{"formula": "RbTlB2Br8", "sg": "R-3", "xc": "r2SCAN+rVV10", "field gradient Vzz (B) [×10²¹ V/m²]": -0.20, "field gradient's asymmetry (B)": 0.00, "quadrupole coupling size (B) [MHz]": 0.198, "highest NQR line (B) [MHz]": 0.099}
{"formula": "NiTi3Zn2", "sg": "P4/mmm", "xc": "DFT-r2SCAN", "field gradient Vzz (Ni) [×10²¹ V/m²]": 0.27, "field gradient's asymmetry (Ni)": 0.00, "quadrupole coupling size (Ni) [MHz]": 1.05, "highest NQR line (Ni) [MHz]": 0.523, "field gradient Vzz (Zn) [×10²¹ V/m²]": -0.59, "field gradient's asymmetry (Zn)": 0.00}
{"formula": "CsF6MgNp", "sg": "Imma", "xc": "r2SCAN+U", "field gradient Vzz (Cs) [×10²¹ V/m²]": 6.05, "field gradient's asymmetry (Cs)": 0.92, "quadrupole coupling size (Cs) [MHz]": 0.502, "highest NQR line (Cs) [MHz]": 0.098, "field gradient Vzz (Mg) [×10²¹ V/m²]": 1.58, "field gradient's asymmetry (Mg)": 0.24}
{"formula": "ordered Rb1.5Na0.5HgH4", "sg": "P-3m1", "xc": "DFT-r2SCAN", "field gradient Vzz (Na) [×10²¹ V/m²]": -0.23, "field gradient's asymmetry (Na)": 0.00, "quadrupole coupling size (Na) [MHz]": 0.567, "highest NQR line (Na) [MHz]": 0.283}